DFT results

* Ag$_{8}$In$_{3}$Au (R3m): r2SCAN formation energy from the elements 0.06 eV per atom
* Li$_{2}$Ba$_{2}$SbBi (P$\bar{6}$m2), shear strain of +4.5% between the [0001] and [11$\bar{2}$0] directions: r2SCAN calculated direct band gap 1.132 eV
* EuRh$_{2}$ (Fd$\bar{3}$m): BEEF-vdW magnetic moment 2.15 μB/atom
* cadmium aluminate (CdAl$_{2}$O$_{4}$) (P2$_{1}$/m), -2% (001) biaxial strain: r2SCAN strain energy per atom 11.06 meV/atom, average in-plane normal stress (+ tensile, − compressive) -8.651 GPa